{"formula": "Nb3VS6Se2", "sg": "P3m1", "xc": "rVV10", "enthalpy of formation [eV/atom]": -1.02}
{"formula": "ZnMg5Se4Te2", "sg": "P3m1", "xc": "HSE06", "enthalpy of formation [eV/atom]": -1.17}
{"formula": "Cs3RbOI2", "sg": "Immm", "xc": "PBEsol", "enthalpy of formation [eV/atom]": -1.45}
{"formula": "ordered FeIn0.2Al0.8", "sg": "P4/mmm", "xc": "BLYP", "remark": "doubtful: it includes the strain energy of another functional's geometry", "enthalpy of formation [eV/atom]": -0.14}
{"formula": "AgCu2Sn4", "sg": "R-3m", "xc": "r2SCAN+SOC", "enthalpy of formation [eV/atom]": 0.07}
{"formula": "U2Zr", "sg": "P6/mmm", "xc": "PBEsol", "enthalpy of formation [eV/atom]": 0.12}
{"formula": "MgMnPd6", "sg": "I4mm", "xc": "BEEF-vdW", "remark": "doubtful: it includes the strain energy of another functional's geometry", "enthalpy of formation [eV/atom]": -0.35}
{"formula": "Hg5STe4", "sg": "Imm2", "xc": "PBEsol", "remark": "doubtful: it includes the strain energy of another functional's geometry", "enthalpy of formation [eV/atom]": -0.18}
{"formula": "AuSn2Sb3", "sg": "Cc", "xc": "PET-OMat-S (machine-learned potential)", "enthalpy of formation [eV/atom]": -0.01}
{"formula": "Sr4AuIn3", "sg": "Pmm2", "xc": "SevenNet-0 (machine-learned potential)", "enthalpy of formation [eV/atom]": -0.54}
{"formula": "Rb3TaSeTe3", "sg": "Cm", "case": "Cm order with 47% unlike pairs", "xc": "r2SCAN", "enthalpy of formation [eV/atom]": -1.07}
{"formula": "Rb3K2LiSb2", "sg": "R-3m", "xc": "HSE06", "enthalpy of formation [eV/atom]": -0.48}
{"formula": "ordered Sn0.5Ge0.5Se0.5Te0.5", "sg": "Pmmm", "xc": "PBEsol", "enthalpy of formation [eV/atom]": -0.20}
{"formula": "Pt7Ni2", "sg": "P-31m", "case": "spins ferromagnetic", "xc": "r2SCAN", "remark": "doubtful: it includes the strain energy of another functional's geometry", "enthalpy of formation [eV/atom]": -0.08}
{"formula": "Ba3SiSe", "sg": "Imma", "xc": "WC", "remark": "doubtful: it includes the strain energy of another functional's geometry", "enthalpy of formation [eV/atom]": -0.87}
{"formula": "FeRhPt4", "sg": "Amm2", "xc": "r2SCAN", "enthalpy of formation [eV/atom]": -0.14}
{"formula": "ScPt6Cd", "sg": "P4/mmm", "xc": "SCAN+rVV10", "enthalpy of formation [eV/atom]": -0.74}
{"formula": "Cd3SnZnSe5", "sg": "R3m", "xc": "WC", "remark": "doubtful: it includes the strain energy of another functional's geometry", "enthalpy of formation [eV/atom]": -0.49}
{"formula": "PdSnS4", "sg": "P2/m", "xc": "r2SCAN+D3(BJ)", "remark": "doubtful: it includes the strain energy of another functional's geometry", "enthalpy of formation [eV/atom]": -0.46}
{"formula": "Hf4Pt3Ag", "sg": "Pm", "xc": "r2SCAN", "enthalpy of formation [eV/atom]": -0.88}
{"formula": "Ba2UMnO6", "sg": "Fm-3m", "xc": "PBEsol", "enthalpy of formation [eV/atom]": -2.88}
{"formula": "Hf2Fe2In", "sg": "P4/mbm", "xc": "r2SCAN", "remark": "doubtful", "enthalpy of formation [eV/atom]": -0.15}
{"formula": "CaCr7O12", "sg": "Im-3", "xc": "PBEsol", "enthalpy of formation [eV/atom]": -2.03}
{"formula": "TaWRh4Ni2", "sg": "P1", "xc": "r2SCAN", "enthalpy of formation [eV/atom]": -0.36}
{"formula": "Zr6GaSi", "sg": "P-6m2", "xc": "PBEsol", "enthalpy of formation [eV/atom]": -0.39}
{"formula": "α-ZrSi", "sg": "Pnma", "xc": "r2SCAN", "enthalpy of formation [eV/atom]": -0.98, "observed": "formation enthalpy = -37 kcal/mol, or -0.802 eV/atom (FeB type, 298 K)"}
{"formula": "FeRu2Co2Pt4", "sg": "Cm", "xc": "PET-OMat-S (machine-learned potential)", "enthalpy of formation [eV/atom]": 0.01}
{"formula": "Ca2Ni2Cu", "sg": "Immm", "xc": "PBEsol", "enthalpy of formation [eV/atom]": -0.13}
{"formula": "ZnSiPSb", "sg": "Cc", "xc": "HSE06", "enthalpy of formation [eV/atom]": -0.17}
{"formula": "NiCu6Ge", "sg": "P-6m2", "xc": "SCAN", "remark": "doubtful: it includes the strain energy of another functional's geometry", "enthalpy of formation [eV/atom]": 0.00}
{"formula": "WGaBr6", "sg": "F-43m", "xc": "PBEsol", "enthalpy of formation [eV/atom]": -0.58}
{"formula": "AlGaS3", "sg": "Pmm2", "xc": "HSE06", "enthalpy of formation [eV/atom]": -0.99}